First-principles data

We ran RPBE on Mn diffusion along the Σ11 (113)[1-10] symmetric tilt grain boundary in fcc Cu (remark: the same calculation in r2SCAN missed its lab check) and found that its ΔE_seg (reference: most stable solute site in bulk Cu, negative = segregation favored) is -0.07 eV.